According to PBEsol, a (1 1 1) slab of NiTi₂ in Fm3̄m (13.3 Å thin film) has an average nearest-neighbor distance of 2.480 Å, a separation of the film's two opposite outermost atomic planes of 11.52 Å and a minimum interatomic distance of 2.469 Å.